Computed values

## CuAgLa2 (space group P4/mmm, No. 123), (110) face, 13.1 Å slab
r2SCAN+SOC results
density of states within about 0.2 eV of the Fermi energy: 0.950 states/eV per atom